r²SCAN+rVV10 gives the reaction CH3Cl(g) → CH3* + Cl* (dissociative adsorption) at two neighbouring top atoms (bare C and bare C) on otherwise hydrogen-covered 4H-SiC(000-1) (0.98 nm² simulation cell) a formed C-C bond length in the final state (FS) of 1.55 angstrom and a Cl–C distance for the bond formed in the reaction, in the product of 1.84 angstrom.